Computed values

r2SCAN on HSE06 geometries run on wurtzite aluminum nitride, Be_Al–Ge_Al complex, charge +1, spin 1/2, about C1 symmetry, nucleus: Be with 3 N at 1.70 to 1.77 Å, part of the defect, 2.56 Å from the atom with the most spin finished: ⁹Be Fermi contact parameter = 1.98 MHz, ⁹Be dipolar HFC constant A_dip (A∥ = A_iso + 2A_dip) = -0.54 MHz, ⁹Be nuclear quadrupolar coupling constant CQ = 1.91 MHz, N↑ − N↓ in the atom's Voronoi cell = 0.005 electrons
PBEsol on HSE06 geometries run on 4H-silicon carbide, Be_Si–Sc_Si complex, 4H polytype, charge 0, spin 1/2, on the quasi-cubic site of Si and the quasi-cubic site of Si, about C1 symmetry, nucleus: Be with 4 C at 1.76 to 1.91 Å, part of the defect, 1.91 Å from the atom with the most spin finished: ⁹Be Fermi contact parameter = -0.70 MHz, ⁹Be dipolar HFC constant A_dip (A∥ = A_iso + 2A_dip) = -1.44 MHz, N↑ − N↓ in the atom's Voronoi cell = 0.100 electrons
r2SCAN on HSE06 geometries run on wurtzite gallium nitride (space group P63mc), As_N–Be_Ga complex, charge 0, spin 1/2, about Cs symmetry, nucleus: Be with 3 N at 1.73 Å and 1 As at 2.28 Å, part of the defect, 2.28 Å from the atom with the most spin finished: ⁹Be Fermi contact parameter = 3.69 MHz, ⁹Be dipolar HFC constant A_dip (A∥ = A_iso + 2A_dip) = -1.38 MHz, ⁹Be nuclear quadrupolar coupling constant CQ = 1.51 MHz, N↑ − N↓ in the atom's Voronoi cell = 0.067 electrons
r2SCAN on HSE06 geometries run on h-boron nitride (space group P63/mmc), Be_B–Va_N complex, at the measured lattice, charge +1, spin 1/2, about Cs symmetry, nucleus: Be with 3 N at 1.56 to 1.92 Å, part of the defect, 3.0 Å from the atom with the most spin (remark: this charge is never the stable one) finished: ⁹Be Fermi contact parameter = 2.52 MHz, ⁹Be dipolar HFC constant A_dip (A∥ = A_iso + 2A_dip) = -0.75 MHz, N↑ − N↓ in the atom's Voronoi cell = 0.052 electrons
HSE06 run on cubic diamond (carbon), Al_C–Be_C complex, charge +1, spin 1, about C3v symmetry, nucleus: Be with 6 C at 1.66 to 1.85 Å and 1 Al at 1.94 Å, part of the defect, 3.46 Å from the atom with the most spin finished: ⁹Be Fermi contact parameter = 0.72 MHz, ⁹Be dipolar HFC constant A_dip (A∥ = A_iso + 2A_dip) = 0.05 MHz, ⁹Be nuclear quadrupolar coupling constant CQ = 1.17 MHz, nuclear quadrupole coupling asymmetry η = 0.00, N↑ − N↓ in the atom's Voronoi cell = 0.016 electrons, s-projected spin magnetization within the atom's PAW sphere = -0.001 electrons
PBEsol on HSE06 geometries run on beta-Ga2O3 (space group C2/m), Be on Ga's site next to Ti on Ga's site, charge +1, spin 1/2, on the Ga site with 4 O at a mean 1.84 Å and the Ga site with 6 O at a mean 2.00 Å, about Cs symmetry, nucleus: Be with 4 O at 1.59 to 1.92 Å, part of the defect, 1.92 Å from the atom with the most spin finished: ⁹Be Fermi contact parameter = 2.54 MHz, ⁹Be dipolar HFC constant A_dip (A∥ = A_iso + 2A_dip) = -0.67 MHz, ⁹Be nuclear quadrupolar coupling constant CQ = 0.96 MHz, N↑ − N↓ in the atom's Voronoi cell = -0.007 electrons